Simulation summary

With rev-vdW-DF2, we obtain for the reaction WO2Cl2(g) + 3/11 chd(g) → W(s) + 3/11 CO2(g) + 15/11 CO(g) + 2 HCl(g) + 1/11 H2O(g) (chd: 1,3-cyclohexadiene) (remark: this method missed its lab check, putting depositions too far uphill) an electronic energy of reaction of 3.29 eV, a ΔG_rxn (200 °C, each gas at 1 bar) of 1.42 eV, a ΔG_rxn (300 °C, each gas at 1 bar) of 1.08 eV and a ΔG_rxn (400 °C, each gas at 1 bar) of 0.74 eV.